First-principles data

GGA-PBE predicts that a sheet of MnCoSeTe (remark: doubtful) has a formation energy of -0.23 eV/atom. GGA-PBE gives orthorhombic SnSi2O6 (C222) (remark: doubtful: it includes the strain energy of another functional's geometry) a formation energy of -2.26 eV/atom. PET-OMat-S (machine-learned potential) gives trigonal ScGaN2 (P-3m1) a formation energy of -0.98 eV/atom. GGA-PBEsol gives hexagonal In3NTe3 (P-62m) a formation energy of 0.18 eV/atom.